Computed values

According to PBEsol, a neutral Au antisite on the Zr site in L21 ZrAu₂In (32-atom cell, chemical potentials of the pure elements) has a ΔE_f of 2.10 eV. According to PBEsol, Cu substituting for Al in WAl12 in Im-3 (1 in 48) has a N(E) within ~0.4 eV of E_F of 0.387 states/eV per atom. At the r2SCAN level, Al on the Mg site in CaMgGa₂ in P4/mmm (substitution level 1/8) shows a N(E) within ~0.4 eV of E_F of 0.309 states/eV per atom. According to MACE-MPA-0 (machine-learned potential), the (010) facet of Ca₂Cu₂Sn in C2/c (slab thickness = 5.6 Å) has a specific surface energy of 0.61 J/m^2. According to r2SCAN, YScC3N6 in Cm has a ρ of 3.229 g/cm3, a nearest-neighbor distance averaged over all atoms of 1.412 Å, an a-axis length of 13.93 Å, a unit-cell edge length b of 3.661 Å, a c lattice constant of 5.146 Å and an angle β between the conventional lattice vectors a and c of 95.62 deg. At the HSE06 level, the (11-20) surface of MgCd4S5 in R3m (4.1 Å film) shows a computed bandgap energy of 3.34 eV. According to SCAN, Mg₂CdY₃Au₂Ag in Amm2 (remark: doubtful: it includes the strain energy of another functional's geometry) has an enthalpy of mixing ΔH_mix from the P-62m end members Mg₃Y₃Au₂Ag and Cd₃Y₃Au₂Ag of -11.79 meV per atom. According to r2SCAN, a neutral Pt vacancy in PtAu in P63/mmc (48-atom cell) has an average nearest-neighbor outward relaxation at the defect site of -0.042 Å and a maximum change in position of a host atom of 0.083 Å. At the r2SCAN level, CaScNi₂Al₄ in Amm2 shows an a-axis length of 6.887 Å, a unit-cell edge length b of 4.014 Å, a c lattice constant of 9.802 Å, a ρ of 3.804 g/cm3, a nearest-neighbor distance averaged over all atoms of 2.500 Å and a minimum nearest-neighbour distance of 2.420 Å. According to LDA, a neutral vacant Cu site in YCu₂Ga₂ in I4/mmm (calculated in a cell of 25 atoms) has a N(E) within ~0.4 eV of E_F of 0.537 states/eV per atom. According to HSE06, the (010) facet of SnGeSeTe in R3m (slab thickness = 4.2 Å) (remark: doubtful: it includes the strain energy of another functional's geometry) has a specific surface energy of 0.13 J/m^2. According to PBEsol, V₂Co₅Ni in I4/mmm has a heat of formation of -0.22 eV per atom.